Compound & Space group & System & Theory & Remark & Result \\
\hline
Cu3TaTe2Se2 & Cmm2 & - & HSE06 + SOC & - & undoped conductivity σ along lattice vector a divided by scattering time τ at 900 K 0.00016 ×10¹⁸ per Ω m s; σ$_{b}$/τ (undoped, 900 K) 0.00013 ×10¹⁸ per Ω m s; undoped electrical conductivity over relaxation time along the c axis at 900 K 0.00012 ×10¹⁸ per Ω m s \\
GeV$_{3}$O$_{9}$ & Cc & - & r2SCAN+U and HSE06 & - & max. polar LO freq. 1020 cm-1 \\
CuCrGeS4 & Imma & at 300 K & r2SCAN & - & median phonon MFP for thermal transport 140 nm; median v$_{g}$ of heat-carrying phonons 3.2 km/s; median lifetime of heat-carrying phonons 33 ps \\
Sr$_{2}$Sb$_{2}$O$_{2}$Se$_{3}$ & C2/m & - & r2SCAN + SOC & The undoped crystal's own electrons and holes change the coefficient by 10 μV/K or more up to 10¹⁸ per cm³ at 900 K, and the second set's often at heavier doping and lower temperature too. Those values hang on the gap, and on giving electrons and holes the same relaxation time. r2SCAN usually makes a gap too narrow. HSE06 gives these bands a gap of 1.12 eV & intrinsic Seebeck coefficient along the direction of highest electrical conductivity at 600 K -403 μV K⁻¹; intrinsic Seebeck coefficient along the direction of highest electrical conductivity at 900 K -223 μV K⁻¹; 600 K undoped thermopower along the axis of second-highest σ 350 μV K⁻¹; 900 K undoped thermopower along the axis of second-highest σ 246 μV K⁻¹; thermopower S at 600 K (undoped, direction of third-highest electrical conductivity) 596 μV K⁻¹; thermopower S at 900 K (undoped, direction of third-highest electrical conductivity) 429 μV K⁻¹ \\
Sr$_{4}$Zr$_{4}$O$_{11}$ & Pm & - & r2SCAN & - & static dielectric constant κ 43.2 \\
SrGaPO & P6$_{3}$mc & at 300 kelvin & r2SCAN & - & median phonon MFP for thermal transport 37 nm; median v$_{g}$ of heat-carrying phonons 2.7 km/s; median lifetime of heat-carrying phonons 15 ps \\
wurtzite aluminum antimonide & P6$_{3}$mc & at 600 kelvin & r2SCAN+rVV10 & - & force from third-order IFCs as % of that from second-order IFCs at classical thermal displacements 24; percent of heat-carrying phonon scattering due to four-phonon processes 34; Wigner coherence term as a percentage of total κ$_{L}$ 0.00 \\
CsAuS & Cmcm & at 300 kelvin & r2SCAN+rVV10 & - & a-axis lattice thermal conductivity 1.4 W/m·K; b-axis lattice thermal conductivity 0.68 W/m·K; lattice thermal conductivity κ$_{l}$ in the c direction 1.4 W/m·K \\